First-principles data

According to r2SCAN+rVV10, an N atom (in C6H18N3Sn; bonded to 2 C and Sn; one of 2 alike) of the adsorbed product of the step N-H* + Sn(NMe2)4 → N-Sn(NMe2)3* + HNMe2 on AlN(10-10) with 1 ML of NH2 on Al and 1 ML of H on N (1 ML = one per top-layer atom of that element) (adsorbate coverage of 1.08 per nm²) (remark: the product may have lower forms) has a d_min(N–C) of 1.44 Å, a length of the longest nitrogen–carbon bond of 1.45 Å, a N–Sn bond length of 2.09 Å and a height relative to the topmost heavy atom of the surface before adsorption of 2.6 Å.
At the rev-vdW-DF2 level, splitting of Hf(NH)Br* into HfBr* + NH* on the mixed hafnium/nitrogen-terminated HfN(100) surface (remark: this method puts whole depositions too far uphill) shows a reaction energy E_rxn, non-interacting separate adsorbates of 2.42 eV.